First-principles data

crystal, case, functional, remark, defect-induced band shift relative to the Fermi level in cation plane 1 [eV], defect-induced band shift relative to the Fermi level in cation plane 2 [eV], defect-induced band shift relative to the Fermi level in cation plane 3 [eV], defect-induced band shift relative to the Fermi level in cation plane 4 [eV], defect-induced band shift relative to the Fermi level in cation plane 5 [eV], defect-induced band shift relative to the Fermi level in cation plane 6 [eV]
(001)-oriented polar orthorhombic Hf0.5Zr0.5O2 (space group Pca2_1) between short-circuited (110)-oriented tungsten electrodes, "8 cation planes thick, ordered alloy, bcc W strained to fit the film, abrupt single-domain model, polarization counted from cubic fluorite, polarized from bottom to top, with one added H atom in the top electrode, one per 79 Å², neutral cell, planes counted from the interface that the polarization points away from", r2SCAN+rVV10, not checked against measurements, 0.00, 0.00, 0.01, 0.02, 0.02, 0.01
(001)-oriented polar orthorhombic Hf0.5Zr0.5O2 (space group Pca2_1) between short-circuited (0001)-oriented titanium electrodes, "8 cation planes thick, ordered alloy, hcp Ti strained to fit the film, abrupt single-domain model, polarization counted from cubic fluorite, polarized from bottom to top, with one O moved from the film's outermost layer into the electrode at the bottom interface, one per 79 Å², neutral cell, planes counted from the interface that the polarization points away from", r2SCAN+rVV10, not checked against measurements; the film became distorted at an interface, 0.10, 0.07, 0.06, 0.04, 0.04, 0.02
"capacitor at V = 0 (film: wurtzite Al0.67Sc0.33N (0001), both electrodes: TiN (111) with Ti termination)", "8 cation planes thick, ordered alloy with zigzag chains of the rarer cation, rock-salt TiN strained to fit the film, abrupt single-domain model, polarized from bottom to top, with one N vacancy in the layer of cation plane 7 from the bottom, one per 55 Å², neutral cell, planes counted from the interface that the polarization points away from", r2SCAN+rVV10, not checked against measurements; the electrode is strained by up to 5.6%, -0.04, -0.15, -0.27, -0.42, -0.53, -0.61
"short-circuited MoSi2/o-HfO2/MoSi2 heterostructure (polar Pca2_1 phase, Si-terminated electrodes, all layers (001)-oriented)", "8 cation planes thick, tetragonal MoSi2 strained to fit the film, abrupt single-domain model, polarization counted from cubic fluorite, polarized from bottom to top, with one O moved from the film's outermost layer into the electrode at the top interface, one per 52 Å², neutral cell, planes counted from the interface that the polarization points away from", r2SCAN+rVV10, not checked against measurements, -0.12, -0.25, -0.35, -0.45, -0.54, -0.62